| formula | case | method | remark | energy of the transition state with respect to the separated reactants [eV] |
|---|---|---|---|---|
| TiN(111) covered by a complete O layer continuing the N sublattice, with H on one third of the O atoms | reaction O-H* + WF6 → O-WF5* + HF, 0.93 nm² supercell | optB88-vdW//r2SCAN+rVV10 | r2SCAN+rVV10 missed its lab check on barriers | -0.17 |